{"formula": "unsupported (100) thin film of brookite-phase TiO2 with 2 cation layers", "case": "indexing cell: 9.2 × 5.4 × 5.1 Å, adsorbates: none", "xc": "HSE06 on r2SCAN+rVV10 geometries", "remark": "not checked against measurements; the film left that phase as it relaxed, and what it became depends on the search; these methods wrongly put other TiO2 phases below rutile", "energy relative to bulk rutile (P42/mnm) [meV per cation]": 526.8}